| Crystal | Functional | Remark | Activation barrier relative to the adsorbed reactant [eV] | Energy of the activated complex relative to the reactant in the gas phase [eV] |
|---|---|---|---|---|
| dissociation of adsorbed N₂H₄ into 2 adsorbed NH₂ on Ir(100) | r2SCAN+rVV10//rev-vdW-DF2 | the same calculation in rev-vdW-DF2 missed its lab check | 0.35 | -1.88 |